Simulation summary

## Pt2ZnGe2 (P-3m1), at 6 GPa
PBEsol results
average volume per atom: 16.0 A^3/atom

## CeLu2In3 (P4/mmm)
PET-OMat-S (machine-learned potential) results
average volume per atom: 26.1 A^3/atom

## MoVPtS6 (Cm, no. 8)
rev-vdW-DF2 results
average volume per atom: 17.5 A^3/atom

## MgScPt4Ge2 (Amm2)
PET-OMAD-S (machine-learned potential) results
average volume per atom: 16.2 A^3/atom